According to all-electron r²SCAN ΔSCF on r²SCAN+rVV10 geometries, a C atom (bonded to 3 H and C) of gaseous butanol (BuOH) (free gas-phase molecule) has a C 1s binding energy shift relative to C bonded to 4 H in gas-phase CH4 of -0.42 eV.